Simulation summary

## single P-for-Si substitution in the terminating Ni/Si plane of NiSi(010), shortest axis b, longest axis c
RPBE on rescaled rev-vdW-DF2 geometries results
remark: the same calculation in rev-vdW-DF2 missed its lab check on pure metals; run without spin, though it may be magnetic
reaction energy of P-for-Si substitution by PH3 gas, with 3/2 H2(g) and solid Si as by-products: -0.31 eV
energy of segregation from the corresponding site 5.0 Å deep to this site (negative if favorable): -0.61 eV

## Hf substituting for one Cu atom at a depth of 3.6 Å in Cu(100)
rev-vdW-DF2 results
remark: this method missed its lab check on pure metals
substitution energy E_sub (Hf on the Cu site, elemental solid reference states): 0.22 eV
energy of segregation from the corresponding site 5.4 Å deep to this site (negative if favorable): 0.09 eV

## W in place of one Al atom in the top plane of the Al/Ir-terminated IrAl(110) surface
r2SCAN+rVV10 on rescaled rev-vdW-DF2 geometries results
remark: the same calculation in rev-vdW-DF2 missed its lab check on pure metals
substitution energy E_sub (W on the Al site, elemental solid reference states): 2.53 eV
energy of segregation from the corresponding site 4.4 Å deep to this site (negative if favorable): -1.08 eV

## P in place of one Si atom in the top plane of the Si-terminated hexagonal MoSi2(10-11) surface
BEEF-vdW on rescaled rev-vdW-DF2 geometries results
remark: the same calculation in rev-vdW-DF2 missed its lab check on pure metals
reaction energy of P-for-Si substitution by PH3 gas, with 3/2 H2(g) and solid Si as by-products: -0.89 eV
energy of segregation from the corresponding site 4.5 Å deep to this site (negative if favorable): -1.03 eV

## Ta on Ti's site in amorphous Ti47N33O20, mean over sites
PBEsol on r2SCAN geometries results
remark: not checked against measurements; a learned potential made the glass
formation energy of the substitutional atom, bulk Ta and Ti references: 1.22 eV

## single substitutional S impurity in the surface plane of Ir(111), sulfur relaxes away from the ideal site
r2SCAN+rVV10 on rescaled rev-vdW-DF2 geometries results
remark: the same calculation in rev-vdW-DF2 missed its lab check on pure metals
substitution energy ΔE_sub (S reservoir: H2S gas minus H2, Ir reservoir: solid Ir): -0.26 eV
energy of segregation from the corresponding site 4.4 Å deep to this site (negative if favorable): -2.90 eV

## single W_Rh defect on a site 2.2 Å under the stepped (211) surface of Rh
BEEF-vdW on rescaled rev-vdW-DF2 geometries results
remark: the same calculation in rev-vdW-DF2 missed its lab check on pure metals
substitution energy E_sub (W on the Rh site, elemental solid reference states): -1.21 eV
energy of segregation from the corresponding site 4.5 Å deep to this site (negative if favorable): -0.36 eV

## Ge substituting for one Ta atom at a depth of 2.2 Å in Ta(110)
rev-vdW-DF2 results
remark: this method missed its lab check on pure metals
substitution energy E_sub (Ge on the Ta site, elemental solid reference states): 0.02 eV
energy of segregation from the corresponding site 4.6 Å deep to this site (negative if favorable): 0.38 eV

## Mg substituting for one Al atom at a depth of 5.3 Å in Al-terminated Al3Ta(110)
r2SCAN+rVV10 on rescaled rev-vdW-DF2 geometries results
remark: the same calculation in rev-vdW-DF2 missed its lab check on pure metals
substitution energy E_sub (Mg on the Al site, elemental solid reference states): 1.08 eV

## one Mg-for-Al substitution 2.3 Å deep in θ-CuAl2(001) with Al termination
rev-vdW-DF2 results
remark: this method missed its lab check on pure metals
substitution energy E_sub (Mg on the Al site, elemental solid reference states): 0.17 eV
energy of segregation from the corresponding site 4.7 Å deep to this site (negative if favorable): 0.14 eV

## Si substituting for one Nb atom at a depth of 4.6 Å in Nb(110)
r2SCAN+rVV10 on rescaled rev-vdW-DF2 geometries results
remark: the same calculation in rev-vdW-DF2 missed its lab check on pure metals
substitution energy E_sub (Si on the Nb site, elemental solid reference states): -1.25 eV

## tantalum in place of an tungsten atom in amorphous WN, averaged over the different sites
RPBE on r2SCAN geometries results
remark: not checked against measurements; a learned potential made the glass
formation energy of the substitutional atom, bulk Ta and W references: -1.41 eV

## Ni-terminated δ-Ni2Si(100) with Ga substituted for one Ni atom 4.4 Å below the surface, shortest axis b, longest axis c
BEEF-vdW on rescaled rev-vdW-DF2 geometries results
remark: the same calculation in rev-vdW-DF2 missed its lab check on pure metals; the clean slab may be magnetic
reaction energy for substituting Ga for Ni, consuming GaH3(g) and releasing 3/2 H2(g) and ferromagnetic Ni(s): 0.09 eV

## Sn in place of one Mo atom in the top plane of the Mo(111) surface
RPBE on rescaled rev-vdW-DF2 geometries results
remark: the same calculation in rev-vdW-DF2 missed its lab check on pure metals
substitutional defect formation energy with chemical potentials from solid α-Sn and solid Mo: -1.66 eV
energy of segregation from the corresponding site 5.2 Å deep to this site (negative if favorable): -2.85 eV

## Ge substituting for one Pt atom at a depth of 2.3 Å in Pt(111)
BEEF-vdW on rescaled rev-vdW-DF2 geometries results
remark: the same calculation in rev-vdW-DF2 missed its lab check on pure metals
substitution energy E_sub (Ge on the Pt site, elemental solid reference states): -0.99 eV
energy of segregation from the corresponding site 4.6 Å deep to this site (negative if favorable): -0.15 eV

## one Cu atom filling a single Nb vacancy 3.3 Å beneath the Si-terminated (10-12) facet of NbSi2
RPBE on rescaled rev-vdW-DF2 geometries results
remark: the same calculation in rev-vdW-DF2 missed its lab check on pure metals
substitution energy E_sub (Cu on the Nb site, elemental solid reference states): 2.69 eV
energy of segregation from the corresponding site 4.1 Å deep to this site (negative if favorable): -0.55 eV

## Ni in place of one Si atom 5.1 Å below the Si-terminated PtSi(011) surface, axes b < a < c
BEEF-vdW on rescaled rev-vdW-DF2 geometries results
remark: the same calculation in rev-vdW-DF2 missed its lab check on pure metals
E_sub (Ni replacing Si, vs. solid Si and FM solid Ni): 0.81 eV

## substitutional Sn at the Si site 3.0 Å below the Co/Si-terminated CoSi(100) surface
RPBE on rescaled rev-vdW-DF2 geometries results
remark: the same calculation in rev-vdW-DF2 missed its lab check on pure metals; the clean slab may be magnetic
substitutional defect formation energy with chemical potentials from solid α-Sn and solid Si: 2.42 eV

## Ir in place of one Al atom 4.2 Å below the Al/Ni-terminated NiAl(110) surface
RPBE on rescaled rev-vdW-DF2 geometries results
remark: the same calculation in rev-vdW-DF2 missed its lab check on pure metals
substitution energy E_sub (Ir on the Al site, elemental solid reference states): 1.30 eV

## substitutional Ti at the Al site 2.1 Å below the Al/Ru-terminated RuAl(110) surface
RPBE on rescaled rev-vdW-DF2 geometries results
remark: the same calculation in rev-vdW-DF2 missed its lab check on pure metals
substitution energy E_sub (Ti on the Al site, elemental solid reference states): -0.60 eV
energy of segregation from the corresponding site 4.2 Å deep to this site (negative if favorable): -0.03 eV

## Br in place of one Al atom 4.7 Å below the Al(111) surface
BEEF-vdW on rescaled rev-vdW-DF2 geometries results
remark: the same calculation in rev-vdW-DF2 missed its lab check on pure metals
energy to replace one aluminum atom with bromine, referred to gaseous HBr less half a molecule of H2 and to solid aluminum: 2.27 eV

## substitutional I at the Al site 2.2 Å below the Al/Rh-terminated RhAl(110) surface
BEEF-vdW on rescaled rev-vdW-DF2 geometries results
remark: the same calculation in rev-vdW-DF2 missed its lab check on pure metals
energy to replace one aluminum atom with iodine, referred to gaseous HI less half a molecule of H2 and to solid aluminum: 5.35 eV
energy of segregation from the corresponding site 4.3 Å deep to this site (negative if favorable): -0.84 eV

## Si-terminated (112) slab of tetragonal WSi2 with Br substituted at one Si site 0.5 Å below the surface, bromine relaxes away from the ideal site
BEEF-vdW on rescaled rev-vdW-DF2 geometries results
remark: the same calculation in rev-vdW-DF2 missed its lab check on pure metals
energy to replace one silicon atom with bromine, referred to gaseous HBr less half a molecule of H2 and to solid silicon: -0.44 eV
energy of segregation from the corresponding site 4.4 Å deep to this site (negative if favorable): -4.85 eV

## Sb in place of one Al atom in the top plane of the Al/Co-terminated CoAl(110) surface
r2SCAN+rVV10 on rescaled rev-vdW-DF2 geometries results
remark: the same calculation in rev-vdW-DF2 missed its lab check on pure metals; the slab may have a lower magnetic state
reaction energy of Sb-for-Al substitution by SbH3 gas, with 3/2 H2(g) and solid Al as by-products: -1.76 eV
energy of segregation from the corresponding site 4.1 Å deep to this site (negative if favorable): -2.75 eV

## Ga_Al in Al3Sc(111) (top surface layer, Al/Sc-terminated)
r2SCAN+rVV10 on rescaled rev-vdW-DF2 geometries results
remark: the same calculation in rev-vdW-DF2 missed its lab check on pure metals
reaction energy of Ga-for-Al substitution by GaH3 gas, with 3/2 H2(g) and solid Al as by-products: -1.78 eV
energy of segregation from the corresponding site 4.9 Å deep to this site (negative if favorable): -0.11 eV

## Ga in place of one Pd atom 4.5 Å below the Pd(111) surface
r2SCAN+rVV10 on rescaled rev-vdW-DF2 geometries results
remark: the same calculation in rev-vdW-DF2 missed its lab check on pure metals
reaction energy of Ga-for-Pd substitution by GaH3 gas, with 3/2 H2(g) and solid Pd as by-products: -3.77 eV

## F substituting for one Si atom at a depth of 4.5 Å in Si-terminated CoSi2(111), fluorine relaxes away from the ideal site
rev-vdW-DF2 results
remark: this method missed its lab check on pure metals; the thin clean slab is slightly more stable with its upper planes slid
energy to replace one silicon atom with fluorine, referred to gaseous HF less half a molecule of H2 and to solid silicon: 2.66 eV
energy of segregation from the corresponding site 6.1 Å deep to this site (negative if favorable): -0.09 eV

## As in place of one Si atom in the top plane of the Ru/Si-terminated CsCl-type RuSi(110) surface
rev-vdW-DF2 results
remark: this method missed its lab check on pure metals
reaction energy of As-for-Si substitution by AsH3 gas, with 3/2 H2(g) and solid Si as by-products: -0.69 eV
energy of segregation from the corresponding site 4.2 Å deep to this site (negative if favorable): -1.26 eV

## Si-terminated TaSi2(10-12) with one Si atom in the surface plane replaced by S, sulfur relaxes away from the ideal site
rev-vdW-DF2 results
remark: this method missed its lab check on pure metals
substitution energy ΔE_sub (S reservoir: H2S gas minus H2, Si reservoir: solid Si): -0.93 eV
energy of segregation from the corresponding site 4.2 Å deep to this site (negative if favorable): -1.43 eV

## B in place of one Ti atom 4.2 Å below the Al-terminated γ-TiAl(110) surface, indices of the four-atom cell
RPBE on rescaled rev-vdW-DF2 geometries results
remark: the same calculation in rev-vdW-DF2 missed its lab check on pure metals
reaction energy of B-for-Ti substitution by BH3 gas, with 3/2 H2(g) and solid Ti as by-products: 0.94 eV

## substitutional Sn on one Si site 4.4 Å below the Si-terminated C54-TiSi2(111) surface, unit cell with a < b < c
r2SCAN+rVV10 on rescaled rev-vdW-DF2 geometries results
remark: the same calculation in rev-vdW-DF2 missed its lab check on pure metals; the clean surface is partly reconstructed
substitutional defect formation energy with chemical potentials from solid α-Sn and solid Si: 1.35 eV

## substitutional F at the Ti site 5.1 Å below the Si/Ti-terminated Ti5Si3(0001) surface, fluorine relaxes away from the ideal site
RPBE on rescaled rev-vdW-DF2 geometries results
remark: the same calculation in rev-vdW-DF2 missed its lab check on pure metals
energy to replace one titanium atom with fluorine, referred to gaseous HF less half a molecule of H2 and to solid titanium: 1.96 eV